We ran RPBE + dilute-defect thermodynamics with r2SCAN vibrations on a Hf monovacancy in Al3Hf (No. 139) (D0₂₂ phase) (remark: the same calculation in r2SCAN missed its lab check on diffusion in compounds) and found that its log₁₀ of the thermal-equilibrium defect concentration per lattice site at 400 °C at exact stoichiometry is -12.7, its lg c_d at thermal equilibrium, 400 °C, +0.2 at.% Al off stoichiometry, c_d per lattice site is -5.0 and its lg c_d at thermal equilibrium, 400 °C, +0.2 at.% Hf off stoichiometry, c_d per lattice site is -16.8. When an Al-on-Zr antisite in Zr4Al3 (No. 191) (2-fold site with point symmetry -6m2) is calculated with RPBE + dilute-defect thermodynamics with r2SCAN vibrations (remark: not checked against measurements), the log₁₀ of the thermal-equilibrium defect concentration per lattice site at 400 °C at exact stoichiometry is -9.7, the lg c_d at thermal equilibrium, 400 °C, +0.2 at.% Al off stoichiometry, c_d per lattice site is -2.8 and the lg c_d at thermal equilibrium, 400 °C, +0.2 at.% Zr off stoichiometry, c_d per lattice site is -16.7. When the Hf self-interstitial in HfSi2 (No. 63) (most favourable hollow-site position identified, excluding dumbbell configurations) is calculated with r2SCAN + dilute-defect thermodynamics with r2SCAN vibrations (remark: not checked against measurements), the log₁₀ of the thermal-equilibrium defect concentration per lattice site at 400 °C at exact stoichiometry is -43.5, the lg c_d at thermal equilibrium, 400 °C, +0.2 at.% Hf off stoichiometry, c_d per lattice site is -37.6 and the lg c_d at thermal equilibrium, 400 °C, +0.2 at.% Si off stoichiometry, c_d per lattice site is -46.5. When an Al-on-Pd antisite in PdAl (No. 198) is calculated with RPBE + dilute-defect thermodynamics with r2SCAN vibrations (remark: not checked against measurements), the log₁₀ of the thermal-equilibrium defect concentration per lattice site at 400 °C at exact stoichiometry is -9.9, the lg c_d at thermal equilibrium, 400 °C, +0.2 at.% Al off stoichiometry, c_d per lattice site is -2.7 and the lg c_d at thermal equilibrium, 400 °C, +0.2 at.% Pd off stoichiometry, c_d per lattice site is -17.1. When a Ni-on-Si antisite in NiSi2 (No. 225) is calculated with RPBE + dilute-defect thermodynamics with r2SCAN vibrations (remark: not checked against measurements; which defect holds an off-stoichiometry is unsure), the log₁₀ of the thermal-equilibrium defect concentration per lattice site at 400 °C at exact stoichiometry is -5.6, the lg c_d at thermal equilibrium, 400 °C, +0.2 at.% Ni off stoichiometry, c_d per lattice site is -2.7 and the lg c_d at thermal equilibrium, 400 °C, +0.2 at.% Si off stoichiometry, c_d per lattice site is -9.6. We ran PBEsol + dilute-defect thermodynamics with r2SCAN vibrations on Al on Cu's site paired with interstitial Cu in CuAl (C2/m) (lowest such form found, cell with β = 125°) (remark: not checked against measurements) and found that its log₁₀ of the thermal-equilibrium defect concentration per lattice site at 400 °C at exact stoichiometry is -6.3, its lg c_d at thermal equilibrium, 400 °C, +0.2 at.% Al off stoichiometry, c_d per lattice site is -5.7 and its lg c_d at thermal equilibrium, 400 °C, +0.2 at.% Cu off stoichiometry, c_d per lattice site is -6.8. When a Pt-on-Al antisite in PtAl (No. 198) is calculated with PBEsol + dilute-defect thermodynamics with r2SCAN vibrations (remark: not checked against measurements), the log₁₀ of the thermal-equilibrium defect concentration per lattice site at 400 °C at exact stoichiometry is -11.3, the lg c_d at thermal equilibrium, 400 °C, +0.2 at.% Al off stoichiometry, c_d per lattice site is -23.7 and the lg c_d at thermal equilibrium, 400 °C, +0.2 at.% Pt off stoichiometry, c_d per lattice site is -2.7. When the Nb self-interstitial in Al3Nb (No. 139) (Al3Ti-type (D0_22), interstitial void site, not a split interstitial, lowest-energy configuration found) is calculated with PBEsol + dilute-defect thermodynamics with r2SCAN vibrations (remark: not checked against measurements), the log₁₀ of the thermal-equilibrium defect concentration per lattice site at 400 °C at exact stoichiometry is -48.9, the lg c_d at thermal equilibrium, 400 °C, +0.2 at.% Al off stoichiometry, c_d per lattice site is -58.7 and the lg c_d at thermal equilibrium, 400 °C, +0.2 at.% Nb off stoichiometry, c_d per lattice site is -41.5.